crystal & system & method & remark & 0 K bond dissociation energy [eV] \\
\hline
the gas-phase dissociation Ge(hmds) → Ge + hmds & hmds: bis(trimethylsilyl)amido & PBE0-D3(BJ)//ωB97X-D3(BJ) & not checked against measurements; an atom's spin-orbit lowering may be too small & 3.73 \\